{"compound": "(0001) surface of fluorinated α-Al2O3, 15.3 F atoms/nm²", "system": "reaction Al* + 3 F* + 3 Zn(C2H5)2(g) → Al vacancy + Al(C2H5)3(g) + 3 ZnF(C2H5)(g) at a top Al atom (originally bonded to 3 O and 3 F), 1.37 nm² cell", "method": "HSE06-D3(BJ)//r²SCAN+rVV10", "remark": "r2SCAN+rVV10 missed its lab check on which materials etch", "overall reaction energy, normalised to the number of atoms removed [eV]": 6.82}